First-principles data

| Compound | Symmetry | System | Method | Volume [Å³/atom] |
|---|---|---|---|---|
| Se6SiW6Zn | P-6 | at 3 gigapascals | PET-OMAD-S (machine-learned potential) | 18 |
| AsB4Sb3 | Cm | at 0.5 gigapascals | PET-OMat-S (machine-learned potential) | 17 |